First-principles data

Crystal; Space group; System; Theory; Remark; Result; observed
CuAu-I ordered InGaAs2; P-4m2; -1.5% biaxial strain in the (001) plane; PBEsol; -; cell volume per atom 25.0 Å³ per atom; -
hexagonal Gd2O3; P-3m1; -1.5% uniaxial strain along [1-100]; optB86b-vdW+U; -; calculated VBM–CBM gap 3.87 eV; unstrained Gd2O3 (cubic, Ia-3): band gap = 5.4 eV
trigonal CdZn3O4; P3m1; [0001] axis strained uniaxially by +3%; PET-OMAD-S+D3(BJ) (machine-learned potential); without LO-TO splitting; highest-frequency Γ mode without LO–TO splitting 583 cm-1; -
cubic CsSnI3; Pm-3m; -; SevenNet-0+D3(BJ) (machine-learned potential); -; "arithmetic mean of the Voigt and Reuss shear moduli 7.41 GPa; aggregate Young's modulus Y (VRH) 19.22 GPa; elastic modulus C11 36.87 GPa; elastic modulus C12 5.12 GPa; elastic modulus C44 4.21 GPa; Hill-averaged Poisson ratio 0.296"; -
tetragonal In2PAs; P-4m2; -; SevenNet-l3i5 (machine-learned potential); -; relative energy vs. the P3m1 polymorph -6.64 meV/atom; -
rhombohedral MgZn5O6; R3; -; PBEsol; -; directional harmonic mean hole mass ⟨1/mh*⟩⁻¹ 0.577 m0; -
Cr2AlO4; I41/amd; -; HSEsol; -; net magnetic moment μ 0.00 Bohr magnetons per atom; -
beta-BiI; C2/m; [100] axis strained uniaxially by +3%; PBE+D3(BJ); -; "first-shell Bi bond distance (max.) 3.128 angstrom; mean lateral strain ε_lat -0.910 %"; -